{"compound": "CdSiP₂ chalcopyrite", "system": "Ge at the Cd position, 1 of 10 replaced", "method": "r2SCAN+rVV10", "ΔE_sub [eV]": 1.99}